Simulation summary

Cu8InSn2 (C2/m) by rev-vdW-DF2 -> calculated bandgap 0.00 eV
Mg4MnSe4Te (I-4) by r²SCANh -> calculated bandgap 3.19 eV
O1-NiO2 (P-3m1), +0.8% uniaxial strain along [1-100] by r²SCAN+rVV10 -> calculated bandgap 1.11 eV
Mg2TiSiN4 (Pmn21) by r2SCAN -> calculated bandgap 3.10 eV
Pb5STe2Se2 (Imm2) by SCAN+rVV10 -> calculated bandgap 0.51 eV
Mg5NbO6 (C2/m) by MVS (remark: doubtful: a missing or small moment may come from starting with too little spin, or none) -> calculated bandgap 0.00 eV
Zr2TiCu3 (P4/mmm) by HSE12s -> calculated bandgap 0.00 eV
Pd5AuGe3 (P63/mcm), at 2.5 GPa by HSE06 -> calculated bandgap 0.00 eV
RbNaPb2Bi2 (P3m1), on the lattice of RbNaPb2Sb2 by HSE06 (remark: doubtful: the gap is so narrow that the bands may be crossed or inverted) -> calculated bandgap 0.14 eV
MgAl2Te4 (I422), under 4 GPa by HSE06 -> calculated bandgap 0.28 eV
Rh7Ag (Fm-3m), +1.2% biaxial strain in the (001) plane by PBEsol -> calculated bandgap 0.00 eV
ScPtCuAl (F-43m) by HSE12s -> calculated bandgap 0.00 eV